Computed values

| crystal | system | theory | remark | result |
|---|---|---|---|---|
| TiCl4 over fluorinated c-Y2O3(111) (bixbyite, 9.3 F per nm²) | associative (non-dissociative) adsorption at 0.52 nm⁻² | r2SCAN+rVV10 | not checked against measurements; one of several forms of this termination | adsorption energy (negative if bound) -2.49 eV |
| CF2 on an a-HfO2 surface with an OH density of 6.7 nm⁻² | associative (non-dissociative) adsorption at 0.84 nm⁻² | RPA+rSE@PBEsol//r2SCAN+rVV10 | not checked against measurements; partly dissociated, with a bond stretched by over 18%; one small patch, and a learned potential made the glass; at best metastable, as a reacted form is lower in r2SCAN+rVV10; a bond of the surface opens | adsorption energy (negative if bound) -1.30 eV |
| PhSH adsorbed on amorphous SiO2 with 4.1 F per nm² | coverage 0.69 per nm², intact | rev-vdW-DF2//r2SCAN+rVV10 | not checked against measurements; one small patch, and a learned potential made the glass; the surface is metastable, as it has a lower form | adsorption energy (negative if bound) -0.60 eV |
| C2H2/Ir(111), clean surface | associative (non-dissociative) adsorption at 0.98 nm⁻² | rev-vdW-DF2 | the same calculation in r2SCAN+rVV10 missed its lab check | adsorption energy (negative if bound) -2.92 eV |
| atomic O adsorbed on fluorinated rutile GeO2(110), with 5.6 terminal F and 5.6 bridging F per nm² | areal density of adsorbates: 0.93 nm⁻² | ωB97M-V//r2SCAN+rVV10 | not checked against measurements; depends on the slab's thickness | adsorption energy (negative if bound) -0.39 eV; adsorption energy (against half a free O2 molecule) 2.29 eV |
| SO2 adsorbed on bare anatase TiO2(101) | coverage 0.86 per nm², intact | RPBE-D3//r2SCAN+rVV10 | not checked against measurements | adsorption energy (negative if bound) -0.35 eV |
| adsorbed SiH4 on Mo(110) with preadsorbed F at 7.1 atoms/nm² | simulation cell of 1.12 nm² in the surface plane | r2SCAN+rVV10//rev-vdW-DF2 | the same calculation in rev-vdW-DF2 missed its lab check on clean surfaces; the layer rearranges into a higher form than its reference, and a lower one may exist; an adsorbed state may be short-lived; it may split as it lands | adsorption energy (negative if bound) -2.52 eV; change in adsorption energy from the clean surface (positive if weaker) 0.27 eV |
| atomic O adsorbed on bare Si0.5Ge0.5(100), with buckled dimers (p(2×2)) | areal density of adsorbates: 0.82 nm⁻² | rev-vdW-DF2//r2SCAN+rVV10 | the same calculation in r2SCAN+rVV10 missed its lab check; one random arrangement of the alloy; a bond of the surface opens | adsorption energy (negative if bound) -6.74 eV; adsorption energy (against half a free O2 molecule) -3.66 eV |
| AsH3 adsorbed on freestanding monolayer h-BN | associative (non-dissociative) adsorption at 0.74 nm⁻² | r2SCAN+rVV10 | not checked against measurements | adsorption energy (negative if bound) -0.20 eV |
| HCl on 4H-SiC(0001) terminated by one OH group per surface Si atom | associative (non-dissociative) adsorption at 1.02 nm⁻² | r2SCAN+rVV10 | not checked against measurements; an idealized termination | adsorption energy (negative if bound) -0.34 eV |
| N2 adsorbed on Ru(0001) already carrying 7.9 CO adsorbates per square nanometre | simulation cell of 1.02 nm² in the surface plane | optB88-vdW//rev-vdW-DF2 | the same calculation in rev-vdW-DF2 missed its lab check on clean surfaces | adsorption energy (negative if bound) -0.45 eV; change in adsorption energy from the clean surface (positive if weaker) 0.28 eV |
| adsorbed W(CO)6 on a fluorinated α-Al2O3 (0001) surface carrying 15.3 bridging F atoms per nm² | associative (non-dissociative) adsorption at 0.73 nm⁻² | HSE06-D3//r2SCAN+rVV10 | not checked against measurements | adsorption energy (negative if bound) -0.49 eV |
| H2O on H-terminated Ge(111), all top-layer Ge dangling bonds capped by H | associative (non-dissociative) adsorption at 0.80 nm⁻² | r2SCAN+rVV10 | not checked against measurements | adsorption energy (negative if bound) -0.13 eV |
| tBuNH2 adsorbed on bare cubic TaN(100), distorted | associative (non-dissociative) adsorption at 0.65 nm⁻² | rev-vdW-DF2 | the same calculation in r2SCAN+rVV10 missed its lab check; the thin slab distorts; the surface is metastable, as it has a lower form | adsorption energy (negative if bound) -1.48 eV |
| hexafluorobutadiene adsorbed on TiN(111), with a full layer of NH in the places of the next N | associative (non-dissociative) adsorption at 1.08 nm⁻² | r2SCAN+rVV10 | not checked against measurements; an idealized termination | adsorption energy (negative if bound) -0.49 eV |
| atomic H adsorbed on W(110), with half a layer of O in threefold hollows (2×1) | coverage 0.88 per nm² | rev-vdW-DF2 | not checked against measurements | adsorption energy (negative if bound) -2.88 eV; adsorption energy (against half a free H2 molecule) -0.45 eV |
| SiCl3N(C(CH3)(NCH3))(CH3) adsorbate on the Ni-terminated δ-Ni2Si(100) slab (bulk lattice constants b < a < c) | - | r2SCAN+rVV10//rev-vdW-DF2 | the same calculation in rev-vdW-DF2 missed its lab check; a lower, chelated state may have been missed; some starts fell apart, so it may be short-lived | adsorption energy (negative if bound) -1.73 eV; formation energy (against CH4(g), NH3(g), SiH4(g), HCl(g) and H2(g)) 0.21 eV |
| TiCl4 adsorbed on bare Re(0001) | coverage 0.95 per nm², intact | vdW-DF2 | the same calculation in r2SCAN+rVV10 missed its lab check | adsorption energy (negative if bound) -1.38 eV |
| AlMe3 adsorbed on a free monolayer of MoSe2 | coverage 0.66 per nm², intact | rev-vdW-DF2//r2SCAN+rVV10 | not checked against measurements; counts from the monomer, though the vapour can be largely dimers | adsorption energy (negative if bound) -0.50 eV |
| HfCp(NMe2)3 adsorbed on bare Si(100), with buckled dimers (p(2×2)) | associative (non-dissociative) adsorption at 0.85 nm⁻² | ωB97M-V//r2SCAN+rVV10 | the same calculation in r2SCAN+rVV10 missed its lab check; partly dissociated, with a bond stretched by over 18% | adsorption energy (negative if bound) -3.73 eV |
| TiF4 adsorbed on the clean m-ZrO2(-111) surface | associative (non-dissociative) adsorption at 0.75 nm⁻² | r2SCAN+rVV10 | not checked against measurements | adsorption energy (negative if bound) -2.97 eV |
| H2O adsorbed on diamond(111), with one H on each top C atom | coverage 1.14 per nm², intact | r2SCAN+rVV10 in VASP | not checked against measurements | adsorption energy (negative if bound) -0.13 eV |
| MoOCl4/Cu(111), clean surface | associative (non-dissociative) adsorption at 1.14 nm⁻² | r2SCAN+rVV10 | this method missed its lab check; at best metastable, as a reacted form is lower in r2SCAN+rVV10 | adsorption energy (negative if bound) -3.01 eV |
| Hdmap adsorbed on Ni(111) | Hdmap: 1-dimethylamino-2-propanol | r2SCAN+rVV10//rev-vdW-DF2 | the same calculation in rev-vdW-DF2 missed its lab check | adsorption energy (negative if bound) -1.34 eV; formation energy (against CH4(g), H2O(g), NH3(g) and H2(g)) 3.74 eV |